Calculated properties

* an extra Ru atom in amorphous Zr2Al2O7, mean over cells' lowest sites: r²SCAN (remark: not checked against measurements; a learned potential made the glass) transition level above valence band (+4/+3) 1.04 eV, transition level above valence band (+3/+2) 1.79 eV, transition level above valence band (+2/0) 2.47 eV, transition level above valence band (0/-1) 3.69 eV
* wurtzite ZnO (P63mc), oxygen divacancy (V_O–V_O), net magnetization 1 μB (q = +1), 0 μB (q = 0): HSE06 (remark: one charge is never the lowest (negative U); the pair isn't bound at some charges) transition level above valence band (+1/0) 1.56 eV, transition level below conduction band (+1/0) 0.99 eV
* monoclinic ZrO2 (P21/c), Os replacing Zr, net magnetization 3 μB (q = +1), 2 μB (q = 0): DD-r2SCAN transition level above valence band (+1/0) 3.13 eV, transition level below conduction band (+1/0) 2.88 eV
* diamond-cubic Ge, substitutional Cu impurity, net magnetization 2 μB (q = -1), 1 μB (q = -2): HISS (remark: the spin is unsure; this method missed its lab check) transition level above valence band (-1/-2) 0.47 eV, transition level below conduction band (-1/-2) 0.59 eV [experiment: Ge (Fd-3m): defect level above the valence band 330 meV (single crystal, for Cu, acceptor, -/-- transition), defect level below the conduction band 0.26 eV (for Cu, acceptor, substitutional, 2-/3-, Hall vs temperature)]